Computed values

r2SCAN-L gives a neutral native Sr interstitial (Srᵢ) in SrPt₂Zn₄ in P4₂/mnm (supercell size: 28 atoms) a D(E) averaged from about 0.4 eV below to about 0.4 eV above EF of 0.295 states/eV per atom.